Simulation summary

pristine TiN(100) surface, reaction W(NtBu)2(NMe2)2 → W(NtBu)2(NMe2)* + NMe2* (dissociative adsorption), A = 1.16 nm² per surface cell / r2SCAN+rVV10 (remark: this method missed its lab check on barriers; a lower path may exist; crowded by its periodic images) / activation energy with respect to the adsorbed reactant: 1.09 eV / apparent barrier referenced to separated reactants: -2.24 eV / reverse barrier: 0.34 eV / overall energy barrier (largest rise from any state to a later one): 1.09 eV
hydroxylated wurtzite ZnO(0001) surface with a bridging OH density of 5.6 nm⁻², reaction O-H* + SiH3(NiPr2) → O-SiH3* + HNiPr2 (first ligand exchange), A = 1.08 nm² per surface cell / r2SCAN+rVV10 (remark: this method missed its lab check on barriers; a barrierless path may exist; a higher saddle may lie on the way; other bonds change too; the polar slab has an unscreened field) / activation energy with respect to the adsorbed reactant: 0.30 eV